| formula | symmetry | case | functional | remark | magnetization M [μB/atom] |
|---|---|---|---|---|---|
| tetragonal Fe2GdSi2 | I4/mmm | - | r2SCAN | doubtful: the cell isn't fully relaxed | 0.89 |
| monoclinic V2MgTe4 | C2/m | - | HISS | - | 0.57 |
| rhombohedral RuLiCl6 | R-3 | - | HSE06 | not the ground state | 0.38 |
| hexagonal NdHI2 | P63/mmc | - | rVV10+SOC | - | 0.75 |
| tetragonal Mn2PrSi2 | I4/mmm | - | MS1 | - | 1.18 |
| orthorhombic Os6Mo2CrSi3 | Immm | on the lattice of CrMo2Fe6Si3 | PBEsol | - | 0.10 |
| VCrIr3Co3 | P-6m2 | - | LDA | - | 0.00 |
| EuAgSeF | P4/nmm | +2% uniaxial strain along [110] | PBEsol | - | 1.74 |